{"compound": "bare Ru(0001)", "system": "AlCl3 adsorbed on a full inhibitor layer of butanethiol (bound by BuSH → C4H9S* + ½ H2; 5.7 per nm²), 1.57 nm² cell", "method": "r2SCAN+rVV10", "shortest distance from the molecule's Al to an inhibitor's C [Å]": 2.50, "height of the precursor's Al above the undisturbed layer's top heavy atom [Å]": 1.8, "net Bader charge of the adsorbed molecule [e]": 0.01}